| Compound | Space group | measured | Theory | Remark | Result |
|---|---|---|---|---|---|
| WC-type VN | - | VN (NaCl type, Fm-3m): shear modulus 142 GPa, Young's modulus 357 GPa | PET-OMAD-S (machine-learned potential) | - | Voigt–Reuss–Hill shear modulus 258.0 GPa; E_VRH 605.4 GPa; elastic stiffness constant C11 615.0 GPa; elastic stiffness constant C12 124.1 GPa; elastic stiffness constant C13 126.2 GPa; elastic stiffness constant C33 820.7 GPa |
| trigonal Zn5MgS3Te3 | P3m1, #156 | - | DFT (LDA) | doubtful: it includes the strain energy of another functional's geometry | ΔE_f -0.61 eV atom⁻¹ |